First-principles data

compound & space group & theory & result \\
\hline
Li7PuO6 & R3 & r²SCAN+U & average net Bader charge per Li atom 0.88 e; average net Bader charge per Pu atom 2.51 e; average net Bader charge per O atom -1.45 e \\
C$_{7}$H$_{8}$Cl$_{2}$O$_{4}$ & C2 & r²SCAN+rVV10 & average net Bader charge per C atom 0.64 e; average net Bader charge per H atom 0.06 e; average net Bader charge per O atom -1.13 e; average net Bader charge per Cl atom -0.23 e \\